DFT results

## fluorinated (001)-oriented m-HfO₂ slab with 7.6 bridge-bonded F atoms per nm², Cl atom (bonded to Hf of the surface) of reacted SiMe3Cl (split into C3H9Si (on O) and Cl (on Hf)), at a coverage of 0.95/nm²
r2SCAN+rVV10 results
remark: one of several forms of this termination; the surface is metastable, as it has a lower form; other products may be lower
length of the Cl-Hf bond to the substrate: 2.42 Å
height along the surface normal, measured from the adsorbate-free slab's topmost heavy atom: 1.2 Å